Within r²SCAN, the (001) surface of K2Li2Zn3S5 (I-4) is found to have an ionization potential of 3.68 eV.
RbBi3O5 (P21/c) was studied in HSE06, where its theoretical least direct gap equals 4.07 eV.
Within r2SCAN+rVV10, Zr4VMo12SbO48 (P3) is found to have a shear modulus of 20 GPa and a Young's modulus of 50 GPa.
CsYO2 (P63/mmc) was studied in r²SCAN, where its volume equals 18.5 Å³ per atom.